Si2CN4 (silicon carbodiimide nitride) in Aea2, Bi atom occupying a C lattice site (Bi(C)) by HSE06 (remark: this charge state isn't settled) → shortest Bi–N bond length, q = -2 2.05 Å, off-center displacement of Bi (charge state -2) 1.31 Å, shortest Bi–N bond length, q = -3 2.03 Å, off-center displacement of Bi (charge state -3) 1.04 Å